DFT results

PNS [I212121]; GGA-PBEsol; formation energy per atom: -0.22 eV/atom